Calculated properties

Within r2SCAN+rVV10 + harmonic transition-state theory on rescaled rev-vdW-DF2 geometries and vibrations, H out-diffusion at the Rh(100) surface (H adlayer at 10.4 atoms nm⁻², 6 per cell, its weakest-bound atom from the most stable site 2.15–4.3 Å deep to the most stable site no deeper than 2.15 Å, other adatoms left on the surface, no tunneling) (remark: not checked against measurements; the saddle leads to a state with another adatom moved) is found to have a log₁₀(k/s⁻¹) at 200 °C of 7.2, a log₁₀(k/s⁻¹) at 300 °C of 8.2 and a log₁₀(k/s⁻¹) at 400 °C of 8.8.

Within rev-vdW-DF2 + harmonic transition-state theory, inward transport of hydrogen atoms at the (101̄1)-oriented ruthenium surface (H adlayer of 15.1 atoms nm⁻² (10 per cell), least tightly bound atom moving from its most stable site on the surface into the most stable site in the top 2.15 Å, others staying on the surface, no tunneling) (remark: not checked against measurements; the saddle leads to a state with another adatom moved) is found to have a log₁₀(k/s⁻¹) at 200 °C of -1.7, a log₁₀(k/s⁻¹) at 300 °C of 0.9 and a log₁₀(k/s⁻¹) at 400 °C of 2.7.

Within rev-vdW-DF2 + harmonic transition-state theory, inward migration of N at the Si-terminated t-WSi₂(112) surface (N coverage 9.7 nm⁻² (8 per cell), least strongly bound atom, lowest-energy adsorption site → lowest-energy subsurface site (depth ≤ 2.15 Å), others stay on the surface) (remark: not checked against measurements; the layer reconstructs the surface, and other reconstructions may be lower; metastable, as a structure with one of the layer's atoms under the surface lies lower; the highest saddle may be that of a move along the surface) is found to have a log₁₀(k/s⁻¹) at 200 °C of -1.2, a log₁₀(k/s⁻¹) at 300 °C of 1.3 and a log₁₀(k/s⁻¹) at 400 °C of 3.1.

inward migration of O at the ZrSi₂(021) surface with Si termination (with c < a < b, 9.8 oxygen atoms per square nanometre adsorbed (6 per cell), the most weakly bound one diffusing in from its most stable surface site to its most stable site up to 2.58 Å deep, the others staying on the surface) was studied in RPBE + harmonic transition-state theory on rescaled rev-vdW-DF2 geometries and vibrations (remark: not checked against measurements; magnetic, but relaxed without spin), where its log₁₀(k/s⁻¹) at 200 °C equals 3.1, its log₁₀(k/s⁻¹) at 300 °C equals 4.9 and its log₁₀(k/s⁻¹) at 400 °C equals 6.1.

Within rev-vdW-DF2 + harmonic transition-state theory, Cl in-diffusion at θ-CuAl₂(001) (Al termination) (chlorine at 1.4 atoms per nm², moving from its lowest energy minimum at depths up to 2.15 Å to its lowest at depths of 2.15 to 5 Å) (remark: not checked against measurements) is found to have a log₁₀(k/s⁻¹) at 200 °C of 5.7, a log₁₀(k/s⁻¹) at 300 °C of 6.9 and a log₁₀(k/s⁻¹) at 400 °C of 7.8.

Within BEEF-vdW + harmonic transition-state theory on rescaled rev-vdW-DF2 geometries and vibrations, outward diffusion of N at the Al/Rh-terminated RhAl(110) surface (1.3 N atoms/nm², from its most stable site up to 2.15 Å deep to that on the surface) (remark: not checked against measurements) is found to have a log₁₀(k/s⁻¹) at 200 °C of 10.4, a log₁₀(k/s⁻¹) at 300 °C of 10.8 and a log₁₀(k/s⁻¹) at 400 °C of 11.2.

N out-diffusion at the Cu(110) surface (1.8 × 10¹⁴ N atoms/cm², migration from the most favorable site 2.15–4.3 Å deep to the most favorable one no deeper than 2.15 Å) was studied in rev-vdW-DF2 + harmonic transition-state theory (remark: this method missed its lab check; a whole plane shifted sideways, so it may depend on the slab's size), where its log₁₀(k/s⁻¹) at 200 °C equals 6.0, its log₁₀(k/s⁻¹) at 300 °C equals 7.3 and its log₁₀(k/s⁻¹) at 400 °C equals 8.2.

The reaction In-O + H2 → In-H + H-O of one molecule with one In-O bond in amorphous In2O3 (at one 2.11 Å bond picked as typical, with the attacked In bonded to 5 O, and the leaving O to 4 In at angles of 99°, 117° and 126° to the bond) was studied in transition-state theory on r2SCAN+rVV10 (remark: not checked against measurements; a learned potential made the glass; other bonds change too; may be several orders of magnitude too high; the search is unsure in glasses with a metal; reducing the cations instead may be far more favourable; no tunnelling or back reaction), where its decadic logarithm of the rate coefficient in s⁻¹ for a molecule in the site neighbouring the bond at 25 °C equals 8.6 and its log10 per-bond rate (s⁻¹, equilibrated with 1 bar of gas, 25 °C) equals -23.1.

inward diffusion of N at the Si-terminated NiSi2(111) surface (the most weakly bound atom of an adsorbed layer of 5.9 N atoms/nm² (3 per cell), with the others left on the surface, from its most stable site on the surface to that up to 2.58 Å deep) was studied in BEEF-vdW + harmonic transition-state theory on rescaled rev-vdW-DF2 geometries and vibrations (remark: not checked against measurements; the layer reconstructs the surface, and other reconstructions may be lower; a whole plane shifted sideways, so it may depend on the slab's size; the saddle leads to a state with a displaced host atom), where its log₁₀(k/s⁻¹) at 200 °C equals -1.2, its log₁₀(k/s⁻¹) at 300 °C equals 1.3 and its log₁₀(k/s⁻¹) at 400 °C equals 3.0.

Within transition-state theory on r2SCAN+rVV10, the reaction Si-O + H2S → Si-SH + H-O of one molecule with one Si-O bond in SiOCN glass (H atomic fraction 11%, model stoichiometry Si₄₀O₄₀N₁₈C₁₀H₁₄) (for one representative 1.62 Å Si–O bond, attacked Si coordinated by 3 O and 1 N, leaving O by 2 Si, Si–O–Si angle 120°) (remark: not checked against measurements; the glass is a bond-switching model; may be several orders of magnitude too high; the attacked bond doesn't fully break; no tunnelling or back reaction) is found to have a decadic logarithm of the rate coefficient in s⁻¹ for a molecule in the site neighbouring the bond at 25 °C of -41.8 and a log10 per-bond rate (s⁻¹, equilibrated with 1 bar of gas, 25 °C) of -42.7.

Within BEEF-vdW + harmonic transition-state theory on rescaled rev-vdW-DF2 geometries and vibrations, outward diffusion of H at the Ni-terminated δ-Ni2Si(100) surface (axes b < a < c, the most weakly bound atom of an adsorbed layer of 9.6 H atoms/nm² (5 per cell), with the others left on the surface, from its most stable site up to 2.15 Å deep to that on the surface, no tunneling) (remark: not checked against measurements) is found to have a log₁₀(k/s⁻¹) at 200 °C of 9.2, a log₁₀(k/s⁻¹) at 300 °C of 9.9 and a log₁₀(k/s⁻¹) at 400 °C of 10.4.

Within rev-vdW-DF2 + harmonic transition-state theory, inward diffusion of H on N-terminated ε-TaN (101̄1) (1.2 H/nm², most stable surface site → most stable subsurface site within the top 2.15 Å, no tunneling correction) (remark: not checked against measurements) is found to have a log₁₀(k/s⁻¹) at 200 °C of -1.6, a log₁₀(k/s⁻¹) at 300 °C of 0.9 and a log₁₀(k/s⁻¹) at 400 °C of 2.8.

Within BEEF-vdW + harmonic transition-state theory on rescaled rev-vdW-DF2 geometries and vibrations, out-diffusion of O at Si-terminated MnP-structured RhSi(011) (axes b < a < c, weakest-bound atom of a 5.1 O atoms/nm² adlayer (4 per cell), rest left on the surface, from its most stable site within 2.15 Å below the surface to its most stable surface site) (remark: not checked against measurements; the saddle leads to a state with a displaced host atom) is found to have a log₁₀(k/s⁻¹) at 200 °C of 7.0, a log₁₀(k/s⁻¹) at 300 °C of 8.0 and a log₁₀(k/s⁻¹) at 400 °C of 8.7.

boron diffusion toward the stepped Ir(211) surface from below (boron at 1.4 atoms/nm², resurfacing from the most favorable site at most 2.15 Å deep to the most favorable surface site) was studied in BEEF-vdW + harmonic transition-state theory on rescaled rev-vdW-DF2 geometries and vibrations (remark: not checked against measurements; the saddle leads to a state with a displaced host atom), where its log₁₀(k/s⁻¹) at 200 °C equals 6.5, its log₁₀(k/s⁻¹) at 300 °C equals 7.6 and its log₁₀(k/s⁻¹) at 400 °C equals 8.4.

Within BEEF-vdW + harmonic transition-state theory on rescaled rev-vdW-DF2 geometries and vibrations, outward transport of hydrogen atoms at the PtSi (011) facet terminated by silicon (axes b < a < c, the most weakly bound atom of an adsorbed layer of 10.1 H atoms/nm² (8 per cell), with the others left on the surface, from its most stable site up to 2.37 Å deep to that on the surface, no tunneling) (remark: not checked against measurements) is found to have a log₁₀(k/s⁻¹) at 200 °C of 9.4, a log₁₀(k/s⁻¹) at 300 °C of 10.1 and a log₁₀(k/s⁻¹) at 400 °C of 10.5.

The reaction Te-O + H2O → Te-OH + H-O of one molecule with one Te-O bond in TeO₂ glass (single reaction site picked for a low TS: breaking bond 2.11 Å, first shell of attacked Te 4 O, first shell of leaving O 2 Te, angle at leaving atom 125°) was studied in transition-state theory on r2SCAN+rVV10 (remark: not checked against measurements; a learned potential made the glass; other bonds change too; may be several orders of magnitude too high; no tunnelling or back reaction), where its decadic logarithm of the rate coefficient in s⁻¹ for a molecule in the site neighbouring the bond at 25 °C equals 4.6 and its log10 per-bond rate (s⁻¹, equilibrated with 1 bar of gas, 25 °C) equals 4.0.

Within BEEF-vdW + harmonic transition-state theory on rescaled rev-vdW-DF2 geometries and vibrations, inward diffusion of P at the Pt(111) surface (2.1 P atoms/nm², from its most stable site on the surface to that up to 2.15 Å deep) (remark: not checked against measurements; the highest saddle may be that of a move along the surface) is found to have a log₁₀(k/s⁻¹) at 200 °C of -1.7, a log₁₀(k/s⁻¹) at 300 °C of 0.8 and a log₁₀(k/s⁻¹) at 400 °C of 2.6.

outdiffusion of atomic oxygen at the silicon/titanium-terminated TiSi(210) surface (axes b < c < a, 1.0 O atoms/nm², from its most stable site 2.15 to 4.3 Å deep to that up to 2.15 Å deep) was studied in r2SCAN+rVV10 + harmonic transition-state theory on rescaled rev-vdW-DF2 geometries and vibrations (remark: not checked against measurements), where its log₁₀(k/s⁻¹) at 200 °C equals 9.4, its log₁₀(k/s⁻¹) at 300 °C equals 10.0 and its log₁₀(k/s⁻¹) at 400 °C equals 10.4.

Within BEEF-vdW + harmonic transition-state theory on rescaled rev-vdW-DF2 geometries and vibrations, out-diffusion of O at Si-terminated C49-TiSi₂(021) (axes a < c < b, 1.2 O atoms/nm², from its most stable site up to 2.37 Å deep to that on the surface) (remark: not checked against measurements; the real surface would probably be partly covered by its own adatoms; metastable, as a structure with a displaced host atom lies lower; the saddle leads to a state with a displaced host atom) is found to have a log₁₀(k/s⁻¹) at 200 °C of 9.6, a log₁₀(k/s⁻¹) at 300 °C of 10.2 and a log₁₀(k/s⁻¹) at 400 °C of 10.6.

Within rev-vdW-DF2 + harmonic transition-state theory, inward diffusion of H at the ferromagnetic Co(0001) surface (H coverage 14.7 nm⁻² (7 atoms/cell), the most weakly held atom hopping from its lowest-energy site in the top 2.15 Å to its lowest-energy site 2.15–4.3 Å down, the rest remaining on the surface, no tunneling) (remark: not checked against measurements) is found to have a log₁₀(k/s⁻¹) at 200 °C of 6.7, a log₁₀(k/s⁻¹) at 300 °C of 7.8 and a log₁₀(k/s⁻¹) at 400 °C of 8.6.

Within RPBE + harmonic transition-state theory on rescaled rev-vdW-DF2 geometries and vibrations, inward migration of F at the Mo₃Si(110) surface with Si termination (F coverage 10.3 nm⁻² (7 per cell), least strongly bound atom, lowest-energy adsorption site → lowest-energy subsurface site (depth ≤ 2.15 Å), others stay on the surface) (remark: not checked against measurements; metastable, as a structure with another adatom moved lies lower; the saddle leads to a state with another adatom moved) is found to have a log₁₀(k/s⁻¹) at 200 °C of -43.1, a log₁₀(k/s⁻¹) at 300 °C of -33.4 and a log₁₀(k/s⁻¹) at 400 °C of -26.6.

H out-diffusion at the Pd(111) surface (weakest-bound adatom at 15.1 H/nm² coverage (9 per cell), other adatoms staying on the surface, most stable site within 2.15 Å below the surface → most stable surface site, tunneling neglected) was studied in RPBE + harmonic transition-state theory on rescaled rev-vdW-DF2 geometries and vibrations (remark: not checked against measurements), where its log₁₀(k/s⁻¹) at 200 °C equals 10.7, its log₁₀(k/s⁻¹) at 300 °C equals 11.0 and its log₁₀(k/s⁻¹) at 400 °C equals 11.2.

The reaction Al-O + H2 → Al-H + H-O of one molecule with one Al-O bond in amorphous Al2SiO5 (at one 1.76 Å bond picked as typical, with the attacked Al bonded to 4 O, and the leaving O to 3 Al at angles of 114° and 128° to the bond) was studied in transition-state theory on r2SCAN+rVV10 (remark: not checked against measurements; a learned potential made the glass; may be several orders of magnitude too high; the search is unsure in glasses with a metal; rough, as the saddle's unstable mode wasn't resolved; the attacked bond doesn't fully break; a higher saddle may lie on the way; no tunnelling or back reaction), where its decadic logarithm of the rate coefficient in s⁻¹ for a molecule in the site neighbouring the bond at 25 °C equals -31.7 and its log10 per-bond rate (s⁻¹, equilibrated with 1 bar of gas, 25 °C) equals -38.1.

inward migration of Cl at the IrSi(011) surface with Si termination (b < a < c, 1.3 × 10¹⁴ cm⁻² Cl, initial state the most stable surface site, final state the most stable site up to 2.15 Å deep) was studied in rev-vdW-DF2 + harmonic transition-state theory (remark: not checked against measurements; a whole plane shifted sideways, so it may depend on the slab's size; the saddle leads to a state with a displaced host atom), where its log₁₀(k/s⁻¹) at 200 °C equals -60.0, its log₁₀(k/s⁻¹) at 300 °C equals -47.4 and its log₁₀(k/s⁻¹) at 400 °C equals -38.6.

out-diffusion of H at the ferromagnetically ordered Ni(111) surface (H adlayer at 10.5 atoms nm⁻², 5 per cell, its weakest-bound atom from the most stable site 2.15–4.3 Å deep to the most stable site no deeper than 2.15 Å, other adatoms left on the surface, no tunneling) was studied in BEEF-vdW + harmonic transition-state theory on rescaled rev-vdW-DF2 geometries and vibrations (remark: not checked against measurements), where its log₁₀(k/s⁻¹) at 200 °C equals 7.8, its log₁₀(k/s⁻¹) at 300 °C equals 8.8 and its log₁₀(k/s⁻¹) at 400 °C equals 9.4.

Within rev-vdW-DF2 + harmonic transition-state theory, inward migration of O at the RuAl(100) surface with Al termination (O coverage 5.6 nm⁻² (4 per cell), least strongly bound atom, lowest-energy adsorption site → lowest-energy subsurface site (depth ≤ 2.15 Å), others stay on the surface) (remark: not checked against measurements; rough, as the saddle is mainly a motion of other atoms; the saddle leads to a state with another adatom moved) is found to have a log₁₀(k/s⁻¹) at 200 °C of -20.0, a log₁₀(k/s⁻¹) at 300 °C of -14.3 and a log₁₀(k/s⁻¹) at 400 °C of -10.3.

The reaction Se-Se + H2S → Se-SH + H-Se of one molecule with one Se-Se bond in GeSe₂ glass (one 2.34 Å site chosen for a low transition-state energy, attacked Se having 1 Se and 1 Ge nearest neighbours, leaving Se having 1 Se and 1 Ge, at an angle of 102° to the bond) was studied in transition-state theory on r2SCAN+rVV10 (remark: not checked against measurements; a learned potential made the glass; other bonds change too; may be several orders of magnitude too high; no tunnelling or back reaction), where its decadic logarithm of the rate coefficient in s⁻¹ for a molecule in the site neighbouring the bond at 25 °C equals -13.3 and its log10 per-bond rate (s⁻¹, equilibrated with 1 bar of gas, 25 °C) equals -17.6.

nitrogen ingress at the Si/Ti-terminated (0001) face of Ti₅Si₃ (weakest-bound N_ads of 2 per cell (4.2 atoms nm⁻²), starting in the first 2.15 Å below the surface and ending 2.15–4.3 Å below it, both at minimum-energy sites, coadsorbates staying on the surface) was studied in r2SCAN+rVV10 + harmonic transition-state theory on rescaled rev-vdW-DF2 geometries and vibrations (remark: not checked against measurements; the slab may have a lower magnetic state), where its log₁₀(k/s⁻¹) at 200 °C equals -17.0, its log₁₀(k/s⁻¹) at 300 °C equals -11.8 and its log₁₀(k/s⁻¹) at 400 °C equals -8.1.

inward diffusion of B at the Mo(100) surface (1.3 B atoms/nm², from its most stable site on the surface to that up to 2.15 Å deep) was studied in RPBE + harmonic transition-state theory on rescaled rev-vdW-DF2 geometries and vibrations (remark: not checked against measurements; the saddle leads to a state with a displaced host atom), where its log₁₀(k/s⁻¹) at 200 °C equals -9.3, its log₁₀(k/s⁻¹) at 300 °C equals -5.4 and its log₁₀(k/s⁻¹) at 400 °C equals -2.6.

outward transport of hydrogen atoms at the Al₃Ti (110) facet terminated by aluminum (H adlayer at 10.0 atoms nm⁻², 7 per cell, its weakest-bound atom from the most stable site 2.15–5 Å deep to the most stable site no deeper than 2.15 Å, other adatoms left on the surface, no tunneling) was studied in RPBE + harmonic transition-state theory on rescaled rev-vdW-DF2 geometries and vibrations (remark: not checked against measurements), where its log₁₀(k/s⁻¹) at 200 °C equals 3.2, its log₁₀(k/s⁻¹) at 300 °C equals 4.9 and its log₁₀(k/s⁻¹) at 400 °C equals 6.1.

outward diffusion of N at the Sc-terminated ScSi(010) surface (axes c < a < b, 1.7 N atoms/nm², from its most stable site up to 2.15 Å deep to that on the surface) was studied in rev-vdW-DF2 + harmonic transition-state theory (remark: not checked against measurements), where its log₁₀(k/s⁻¹) at 200 °C equals 0.0, its log₁₀(k/s⁻¹) at 300 °C equals 2.3 and its log₁₀(k/s⁻¹) at 400 °C equals 3.9.

Within r2SCAN+rVV10 + harmonic transition-state theory on rescaled rev-vdW-DF2 geometries and vibrations, O out-diffusion at the W(100) surface (oxygen at 1.2 atoms/nm², resurfacing from the most favorable site at most 2.15 Å deep to the most favorable surface site) (remark: the same calculation in rev-vdW-DF2 missed its lab check) is found to have a log₁₀(k/s⁻¹) at 200 °C of 4.9, a log₁₀(k/s⁻¹) at 300 °C of 6.2 and a log₁₀(k/s⁻¹) at 400 °C of 7.1.